Computed values

reaction Ru(Cp)* + H* → Ru* + CpH* on Ru(10-15)
functional: harmonic transition-state theory on optB88-vdW//rev-vdW-DF2
remark: the same calculation in rev-vdW-DF2 missed its lab check on barriers; the saddle is only one stage's, and another may be higher; the barrier may be far too high, as the path may not begin at the reactant's lowest pose; DFT didn't follow the whole path
200 °C forward rate constant per site at unit coverages, log10(k/s⁻¹): -4.2
300 °C forward rate constant per site at unit coverages, log10(k/s⁻¹): -1.2
400 °C forward rate constant per site at unit coverages, log10(k/s⁻¹): 0.9
base-10 logarithm of the per-site reverse rate constant in s⁻¹ at 300 °C and unit coverages: 6.1

the reaction CCO* → C2* + O* on Rh(211)
functional: harmonic transition-state theory on RPBE//rev-vdW-DF2
log10(kf/s⁻¹) at 200 °C: -10.4
log10(kf/s⁻¹) at 300 °C: -6.5
log10(kf/s⁻¹) at 400 °C: -3.7
base-10 logarithm of the per-site reverse rate constant in s⁻¹ at 300 °C and unit coverages: -4.1